According to GGA-PBEsol, Cl interstitial at a prismatic ⟨a⟩ edge dislocation in Ru (#194) (b = 1/3⟨11-20⟩, line direction [0001], slip plane (1-100), one defect per 8.5 Å of dislocation line) (remark: the same calculation in r2SCAN missed its lab check in other metals) has a binding energy to the dislocation (positive if they attract) of 5.28 eV.
According to r2SCAN meta-GGA, V_O–H complex near the a-HfO2/a-InGaZn4O7 interface (at a depth of 1.8 Å in amorphous HfO2 from interface 1) (remark: one site in one model; one charge is only metastable; the passivant doesn't stay bonded at the defect; includes a wider rearrangement of the stack; the same calculation in HSE06 missed its lab check) has a transition level above valence band of amorphous InGaZn4O7 (+3/+2) of 4.47 eV and a transition level above valence band of amorphous InGaZn4O7 (+3/+1) of 2.44 eV.
According to PBEsol on HSE06 geometries, a La-on-Al substitution in alpha-Al2O3 (charge +1, spin 1/2, about C1 symmetry, nucleus: O with 4 Al at 1.86 to 1.98 Å, 2.59 Å from the atom with the most spin) has an isotropic ¹⁷O hyperfine coupling a of -1.92 MHz, an axial ¹⁷O hyperfine coupling b (A∥ = a + 2b) of -5.85 MHz, a quadrupole coupling eQVzz/h of ¹⁷O of 1.95 MHz and a net spin on the atom (in its Voronoi cell) of 0.035 electrons.
At the GGA-PBEsol level, La on Al's site in zinc-blende AlAs (F-43m) (neutral) (remark: its small supercell probably lowers the symmetry; from a small supercell, whose images affect the defect strongly) shows an on-site force constant of La (in any direction) of 8.7 eV/Å².
According to RPBE//r2SCAN+rVV10, the reaction SnH4(g) → SnH3* + H* (dissociative adsorption) at the two atoms of one dimer (bare Ge and bare Ge) on otherwise H-terminated Si(001)-(2×1) (2.36 nm² surface cell) (remark: r2SCAN+rVV10 missed its lab check on barriers) has an activation barrier (from the adsorbed state) of 0.21 eV, a transition-state energy (relative to the separated reactants) of 0.18 eV and a reverse barrier of 1.62 eV.
At the RPBE-D3(0) on r2SCAN+rVV10 geometries level, a single NO molecule on pristine free-standing 2D SiO2 (hexagonal bilayer) (remark: r2SCAN+rVV10 missed its lab check on the few such cases measured; partly strain, at r2SCAN+rVV10's lattice constant) shows an energy relative to the free gas (at the transition state for passing through) of 0.70 eV, a barrier to pass through the sheet from its deepest physisorption well of 0.80 eV and a barrier from its well within the opening to the highest point of its way through of 0.61 eV.
According to r2SCAN on r2SCAN+rVV10 geometries, an unsupported (110) nanosheet comprising 6 cationic layers of t-ZrO2 (P42/nmc) (indices based on a 3.6 × 3.6 × 5.2 Å unit cell, +1.5% in-plane biaxial strain, no adsorbates, symmetry imposed) (remark: not checked against measurements) has an energy of the equally strained crystal that it was cut from relative to the bulk monoclinic (P21/c) phase without strain of 90.9 meV per cation.
At the r2SCAN+rVV10 level, polar orthorhombic (Pca21) Hf0.5Zr0.5O2 with La on 6.25% of the cation sites and F on 3.12% of the anion sites (stress-free, one quasi-random Hf15Zr15La2O62F2 cell) shows a volume per cation site of 34.35 Å³ and a mean polar displacement of the anions from their fluorite sites of 0.276 Å.
According to transition-state theory on optB88-vdW//r2SCAN+rVV10, MoO2Cl2 adsorbed on a full inhibitor layer of butanethiol (bound by BuSH + OH* → C4H9S* + H2O; 2.7 per nm²), less one molecule per cell, on amorphous TiO2 surface bearing 4.1 OH groups per nm² (1.46 nm² supercell) (remark: not checked against measurements; one patch of a glass that a learned potential made; with estimated vibrations) has a Arrhenius activation energy of molecular desorption (400 °C) of 1.44 eV, a log10 of the rate constant of molecular desorption in s⁻¹ (250 °C) of 4.0, a log10 of the rate constant of molecular desorption in s⁻¹ (400 °C) of 7.1 and a log10 of the rate constant of molecular desorption in s⁻¹ (550 °C) of 9.1.
At the r2SCAN meta-GGA level, a Zn atom (bonded to 4 O; 3.60 Å from the defect) at an O vacancy holding one H (charge -1; as H on metal; the missing O was bonded to 2 Ga and 1 Zn; nearest metals Zn at 1.6 Å, Ga at 1.8 Å, Ga at 1.9 Å, Zn at 3.2 Å and In at 3.3 Å) in amorphous InGaZnO4 (remark: such values missed their lab check; a learned potential made the glass; it may ionize in a larger cell; metals trap two of the electrons, and in HSE06 such forms are almost never as stable as charge +1) shows a quadrupole coupling C_Q of ⁶⁷Zn of 26.4 MHz and a field-gradient asymmetry η of 0.81.
At the transition-state theory on r2SCAN+rVV10 level, pyridine adsorbed on amorphous MoO3 surface bearing 4.1 OH groups per square nanometer, a model of the native oxide on Mo metal (1.46 nm² supercell) (remark: not checked against measurements; one patch of a glass that a learned potential made) shows a Arrhenius activation energy of molecular desorption (250 °C) of 0.76 eV, a log10 of the prefactor of molecular desorption in s⁻¹ (250 °C) of 17.5, a log10 of the rate constant of molecular desorption in s⁻¹ (150 °C) of 8.3, a log10 of the rate constant of molecular desorption in s⁻¹ (250 °C) of 10.1, a log10 of the rate constant of molecular desorption in s⁻¹ (350 °C) of 11.3 and a log10 of the rate constant of molecular desorption in s⁻¹ (450 °C) of 12.1.
At the harmonic transition-state theory on rev-vdW-DF2 level, dissociation of adsorbed CNH into CN* and H* on Si-terminated TaSi2(10-12) (remark: this method missed its lab check on barriers; the surface itself rearranges; the barrier may be far too high, as the path may not begin at the reactant's lowest pose) shows a log10 of the forward rate constant in s⁻¹ (200 °C) of 1.7, a log10 of the forward rate constant in s⁻¹ (300 °C) of 3.8, a log10 of the forward rate constant in s⁻¹ (400 °C) of 5.4 and a log10 of the backward rate constant in s⁻¹ (300 °C, per site at unit coverages) of 4.5.
According to r2SCAN+rVV10, the reaction BH3(g) → BH2* + H* (dissociative adsorption; BH2 goes to the Ge atom and H to the Si atom) at the two atoms of one dimer (bare Si and bare Ge) on clean Si0.75Ge0.25(001)-2×1, strained to the lattice of Si (−1.0%) (2.36 nm² cell) (remark: this method missed its lab check on barriers; one random arrangement of the alloy; other bonds change too) has a reverse barrier of 0.12 eV.
According to r2SCAN+rVV10, one Cl2 molecule in Si4O5N2 glass (transition state for passage through the bottleneck of one cell (ring of 8 Si, 4 N and 4 O), centred 1.91 Å from the nearest atom of the undeformed glass, tightest contact Cl to O at 2.50 Å) (remark: a learned potential made the glass; for the intact gas, which may also react with the glass) has a harmonic wavenumber of the guest with the glass held still (highest mode) of 530 cm-1, a harmonic wavenumber of the guest with the glass held still (2nd highest mode) of 290 cm-1, a harmonic wavenumber of the guest with the glass held still (3rd highest mode) of 280 cm-1, a harmonic wavenumber of the guest with the glass held still (4th highest mode) of 270 cm-1 and a harmonic wavenumber of the guest with the glass held still (5th highest mode) of 180 cm-1.
According to rev-vdW-DF2, the reaction Ru(Me-amd)(CO)* → Ru(CO)* + Me-amd* on Al-terminated RuAl(100) (Me-amd: N,N'-dimethylacetamidinate) (remark: this method missed its lab check) has an activation barrier from the adsorbed reactant of 0.80 eV.
At the r2SCAN+rVV10 level, hexafluoroacetylacetone (enol) adsorbed on bare β-Mo2N(001) (0.69 intact molecules per nm²) (remark: the surface is metastable, as it has a lower form) shows a shortest bond from adsorbate C to surface Mo of 2.24 Å, a shortest bond from adsorbate O to surface Mo of 2.08 Å, a largest change in C-O bond length on adsorption of 0.162 Å, a largest change in C-C bond length on adsorption of 0.119 Å and a largest change in C-F bond length on adsorption of 0.054 Å.